DFT results

Q: What does GGA-PBEsol give for CuAlW2O8 [C2/c] (remark: doubtful)?
A: The εs is 19.8.